{"formula": "Zr5Te4", "sg": "I4/m", "case": "(101) surface, 7.2 Å film", "xc": "hybrid DFT (HSE06)", "electronic density of states near the Fermi level (within about 0.2 eV) [states/eV per atom]": 0.529}
{"formula": "KCrS2O8", "sg": "#147", "case": "vanadium substitutional on S, 1 in 6", "xc": "r²SCAN+rVV10", "total spin magnetic moment of the cell [μB]": 8, "highest spin magnetic moment among all atomic sites [μB]": 2.251}
{"formula": "IrSnS4", "sg": "#10", "case": "free-standing 2D crystal, 1 layer", "xc": "r²SCAN-L", "workfunction [eV]": 6.33}
{"formula": "Pd5PtB4", "sg": "C2", "xc": "MS-B86bl", "V/N [A^3/atom]": 12.0}
{"formula": "Pt2Al", "sg": "#62", "xc": "DFT (PBEsol)", "electronic density of states near the Fermi level (within about 0.4 eV) [states/eV per atom]": 0.364}
{"formula": "Zr6CuAs2", "sg": "P-62m", "xc": "DFT (PBEsol)", "wavenumber of the lowest-lying optical phonon at the Brillouin zone centre (negative if imaginary) [1/cm]": 114.7}
{"formula": "SrCaSi", "sg": "#216", "xc": "DFT (r2SCAN)", "calculated largest energy gap near the Fermi level [eV]": 0.652, "calculated highest occupied to lowest unoccupied eigenvalue gap [eV]": 0.652}
{"formula": "(100) RbCaCl3 surface", "sg": "#140", "case": "14.7 Å film", "xc": "hybrid DFT (HSE06)", "calculated band gap Eg [eV]": 6.15}
{"formula": "Cs2TcBr6", "sg": "Fm-3m", "case": "(110) surface, 3.7 Å film", "xc": "r²SCAN+SOC", "remark": "doubtful: it includes the strain energy of another functional's geometry", "surface energy σ [J/m²]": 0.14}
{"formula": "BaBi2O6", "sg": "#162", "xc": "DFT-LDA", "calculated smallest valence-to-conduction band gap at the same k-point [eV]": 1.374, "experiment": "optical gap 1.93 eV (diffuse reflectance)"}
{"formula": "Ge2As2Te5", "sg": "#164", "case": "Re substitutional on Te (next to 3 As), 1 in 20", "xc": "hybrid DFT (HSE06)", "calculated largest energy gap near the Fermi level [eV]": 0.573, "calculated highest occupied to lowest unoccupied eigenvalue gap [eV]": 0.000}
{"formula": "Ti2Co7", "sg": "Fmmm", "case": "(001) surface, 11.6 Å film", "xc": "DFT (PBEsol)", "⟨dNN⟩ [Å]": 2.345, "slab thickness between the outermost nuclei [Å]": 9.791, "minimum nearest-neighbour distance [Å]": 2.192}
{"formula": "Ti2Si3", "sg": "#194", "case": "Mn substitutional on Ti, 1 in 16", "xc": "AM05", "electronic density of states near the Fermi level (within about 0.4 eV) [states/eV per atom]": 0.587, "spin polarization around the Fermi energy [%]": -0.04, "total spin magnetic moment of the cell [μB]": 2.41, "highest spin magnetic moment among all atomic sites [μB]": 2.342}
{"formula": "Ba3FeSn2O9", "sg": "P-3m1", "xc": "DFT (r2SCAN)", "V/N [A^3/atom]": 13.5}
{"formula": "K2HOBr", "sg": "P21/m", "case": "(100) surface, 6.3 Å film", "xc": "DFT (PBEsol)", "surface energy σ [J/m²]": 0.19}
{"formula": "Zr2Ta2MoC5", "sg": "#8", "case": "P substitutional on C (next to 6 Ta), 1 in 15", "xc": "DFT (PBEsol)", "electronic density of states near the Fermi level (within about 0.4 eV) [states/eV per atom]": 0.345}